Task: estimate the r2SCAN result for tetragonal Pt₁₂In₃Sb (P4/mmm, No. 123).
Answer: d_NN(Pt–In) 2.81 angstrom, shortest Pt–Pt distance 2.83 angstrom and d_NN(Pt–Sb) 2.84 angstrom

Task: estimate the r2SCAN result for β-RbNdMo₂O₈.
Answer: principal EFG component V_zz at the Rb site 3.12 ×10²¹ V/m², EFG asymmetry parameter η at the Rb site 0.81, magnitude of C_Q(Rb) 10.1 MHz, Rb NQR frequency ν_NQR (highest line) 5.57 MHz, principal EFG component V_zz at the Mo site -8.22 ×10²¹ V/m² and EFG asymmetry parameter η at the Mo site 0.31

Q: What does r2SCAN give for MnNi2Pt (I-4m2)?
A: The heat of formation is -0.30 eV atom⁻¹.

Task: estimate the r²SCAN+U result for monoclinic AgMnV₂O₇ (C2, No. 5).
Answer: ⟨μ_spin(Mn)⟩ including induced moments 4 μB